DFT results

Within r2SCAN+D3(BJ)-ATM, orthorhombic Ca<sub>2</sub>ThS<sub>4</sub> (space group Cmmm, No. 65) (-3% uniaxial strain parallel to [001]) is found to have a static dielectric constant κ of 11.
Within r²SCAN, tetragonal Cs<sub>2</sub>SeCl<sub>4</sub>Br<sub>2</sub> (space group I4/mmm, No. 139) is found to have a static dielectric constant κ of 7.
Within r²SCAN, orthorhombic Mg<sub>2</sub>ZnSSe<sub>2</sub> (space group Imm2, No. 44) is found to have a static dielectric constant κ of 7.
Within r²SCAN, monoclinic Li<sub>3</sub>PTeSe<sub>3</sub> (space group Cm, No. 8) ((100) plane strained biaxially by +1.5%, remaining dimensions unchanged) is found to have a static dielectric constant κ of 9.